Y5P (R-3m, no. 166) / SevenNet-l3i5 (machine-learned potential) / formation energy from the elements -0.51 eV atom⁻¹
Hf2Co3NiSi4 (C222, no. 21) / r2SCAN / formation energy from the elements -0.71 eV atom⁻¹
Co2Pt7 (Fmmm, no. 69) / HSE06 / formation energy from the elements -0.35 eV atom⁻¹
Ni9AlSn2 (P4/mmm) / r2SCAN (remark: doubtful: it includes the strain energy of another functional's geometry) / formation energy from the elements -0.22 eV atom⁻¹
C2N2O6Se2 (C2/c) / rVV10 / formation energy from the elements -0.19 eV atom⁻¹
ZrSeTe (I2_12_12_1, no. 24) / r2SCAN / formation energy from the elements -0.97 eV atom⁻¹
Mn2N (P-31m, no. 162) / MACE-MPA-0 (machine-learned potential) / formation energy from the elements -0.37 eV atom⁻¹
Ti3Nb3Pd2 (R32, no. 155) / r2SCAN / formation energy from the elements -0.30 eV atom⁻¹
Ta2AlSe2 (R-3m) / LAK (remark: doubtful: it includes the strain energy of another functional's geometry) / formation energy from the elements -0.37 eV atom⁻¹
Be2CuScTe4 (Ama2, no. 40) / SevenNet-0+D3(BJ) (machine-learned potential) / formation energy from the elements -0.40 eV atom⁻¹
Mo5Ir (Amm2, no. 38) / PBEsol / formation energy from the elements 0.18 eV atom⁻¹
Ge5Si4C3 (Pm) / LDA (remark: doubtful: it includes the strain energy of another functional's geometry) / formation energy from the elements 0.42 eV atom⁻¹